When PdNi2 in Immm (+2% biaxial strain in the (010) plane) is calculated with GGA-PBEsol, the longest Pd bond length in the first coordination shell is 2.657 angstrom and the strain along the (010) plane normal is -2.899 %.
When ordered GeS0.25Se0.75 in Pm (-2% biaxial strain in the (001) plane) is calculated with DFT-LDA, the strain energy per atom is 6.626 meV atom⁻¹ and the half-trace of the in-plane stress tensor (compression negative) is -2.623 GPa.
When I1 K1 Mg1 Ni1 O6 in P312 (+2.4% biaxial strain in the (0001) plane) is calculated with mBJ, the magnetic moment per atom is 0.2 μ_B/atom.
We ran PET-OMat-S (machine-learned potential) on a sheet of NbW2S5Se (-1.5% uniaxial strain along a shortest lattice vector) and found that its strain energy per atom is 2.466 meV atom⁻¹ and its uniaxial stress as force per unit width (positive for tension) is -1.705 N/m.
When FeC2N2S2 in P-1 (-0.8% biaxial strain in the (001) plane) is calculated with rVV10, the magnetic moment per atom is 0.0 μ_B/atom.
When NbWMo intermetallic in P3m1 is calculated with SCAN (remark: doubtful: the average over energy may be far from the value at the Fermi level itself, and can even change the other way), the D(E) averaged from about 0.2 eV below to about 0.2 eV above EF is 0.465 states/eV per atom.
We ran DFT-LDA on WO3 in P21/c (remark: doubtful) and found that its electron band mass is 0.71 m₀.
When Hf2Ag intermetallic in I4/mmm is calculated with SevenNet-l3i5 (machine-learned potential), the min. optical phonon freq. at Γ (imag. as negative) is 92.87 cm-1.
We ran r²SCAN on V3Mn3Tl4O12 (vanadium manganese thallium oxide) in F222 and found that its maximum spin magnetic moment on a single atom is 4.510 μB.
We ran GGA-PBEsol on Pd5PtGe3 in Amm2 (-3% biaxial strain in the (001) plane) and found that its D(E) averaged from about 0.2 eV below to about 0.2 eV above EF is 0.223 states/eV per atom, its strain energy per atom is 13.95 meV atom⁻¹ and its half-trace of the in-plane stress tensor (compression negative) is -4.733 GPa.
When V6PtPd intermetallic in Pm-3 is calculated with MACE-MPA-0 (machine-learned potential), the B0 is 178 GPa.
When YSc6InN8 (yttrium scandium indium nitride) in C2/m (-1.5% biaxial strain in the (001) plane) is calculated with GGA-PBEsol (remark: doubtful: the gap is so narrow that the bands may be inverted), the hole effective mass (harmonic mean over directions) is 0.388 m₀.
We ran r²SCAN on C1 N3 Ti4 in C2/m (+0.75% biaxial strain in the (001) plane) and found that its a-axis lattice constant is 10.08 angstrom, its unit cell dimension b is 3.034 angstrom, its c lattice constant is 5.199 angstrom, its ρ_calc is 5.207 g/cm3, its average nearest-neighbour interatomic distance is 2.122 angstrom and its distance from carbon to the closest atom in its first coordination shell is 2.111 angstrom.
When RbAgCl2 in P-3m1 is calculated with r²SCAN, the calculated lowest direct band-gap energy E_dir is 3.147 eV.
When a sheet of MoSe2 is calculated with HSE06@PBE, the ionization energy is 5.4 eV.
We ran GGA-PBE on Hf5ZrN6 (hafnium zirconium nitride) in P4/mmm and found that its D(E) averaged from about 0.4 eV below to about 0.4 eV above EF is 0.296 states/eV per atom.
When WMoSe2S2 in P-6m2 is calculated with PBE+D3(BJ), the heat of formation is -0.8 eV atom⁻¹.
When Na6 O8 Si1 W1 in P2 (+1% biaxial strain in the (100) plane, other dimensions held) is calculated with GGA-PBEsol, the average nearest-neighbour interatomic distance is 1.959 angstrom, the distance from tungsten to the closest atom in its first coordination shell is 1.853 angstrom and the longest W bond length in the first coordination shell is 1.878 angstrom.
We ran GGA-PBEsol on Ga1 Mo4 S4 Se4 in Cm (-1.5% uniaxial strain along [001]) and found that its magnetic moment per atom is 0.1 μ_B/atom.
When In5Al2GaTe8 in C2 is calculated with optB88-vdW (remark: doubtful: it includes the strain energy of another functional's geometry), the heat of formation is -0.4 eV atom⁻¹.
When a nanosheet of Re1 Se1 Te1 (on the lattice of WSeTe) is calculated with GGA-PBE, the workfunction is 4.3 eV.
When AlCl2 (aluminum chloride) in Pnna (on the lattice of GaCl2) is calculated with GGA-PBEsol, the average nearest-neighbour interatomic distance is 2.284 angstrom and the avg. 1NN shell distance (Al site) is 2.806 angstrom.
We ran SevenNet-l3i5 (machine-learned potential) on BaFe2SnO6 (barium iron tin oxide) in P4/mmm (at 1.5 GPa) and found that its volume per atom is 12 Å³/atom.
We ran GGA-PBEsol on marcasite-type FeP2 in Pnnm (+4.5% biaxial strain in the (001) plane) and found that its longest Fe bond length in the first coordination shell is 2.321 angstrom and its strain along the (001) plane normal is -1.756 %.
When MnCo2NiAl4 intermetallic in Cmmm (Cmmm order with 71% unlike pairs) is calculated with WC (remark: doubtful: it includes the strain energy of another functional's geometry), the heat of formation is -0.5 eV atom⁻¹.
When AgHg2GaS4 (silver mercury gallium sulfide) in Pmn21 is calculated with SevenNet-l3i5 (machine-learned potential) (remark: without LO-TO splitting), the highest phonon wavenumber at q = 0 (without LO–TO splitting) is 314 cm-1.
When PbSrRu2O6 (lead strontium ruthenium oxide) in P4mm (on the lattice of PbSrSn2O6) is calculated with r²SCAN, the magnetic moment per atom is 0.4 μ_B/atom.
We ran HSE on ordered GeTe0.5Se0.5 in Pmc21 (+2.4% biaxial strain in the (001) plane) and found that its calculated energy gap is 1.1 eV.
We ran GGA-PBE on TaNbFe4In2 intermetallic in R-3m (+2.4% biaxial strain in the (0001) plane) and found that its strain along the (0001) plane normal is -1.564 %.
We ran Stillinger-Weber (force field) on ZnTe in F-43m and found that its shear modulus (VRH average) is 19.99 GPa, its isotropic Young's modulus in the Voigt–Reuss–Hill (VRH) scheme is 53.05 GPa, its single-crystal elastic constant C11 is 72.97 GPa, its single-crystal elastic constant C12 is 40.18 GPa and its single-crystal elastic constant C44 is 22.81 GPa. In the lab, it shows a shear modulus of 23.5 GPa, a Young's modulus of 61 GPa (literature aggregate value), a C11 of 71.3 GPa (cubic), a C12 of 40.9 GPa (cubic) and a C44 of 31.15 GPa (cubic, single crystal, 298 K).
We ran DFT-LDA on PbZr3O4H6 in Fm-3m (at 12 GPa) and found that its volume per atom is 10 Å³/atom.
We ran rigid-ion Morse (force field) on Sr2TiSnO6 (strontium titanium tin oxide) in P4/mmm (+6.75% shear strain between [110] and [001]) and found that its strain energy per atom is 19.00 meV atom⁻¹ and its τ is 7.110 GPa.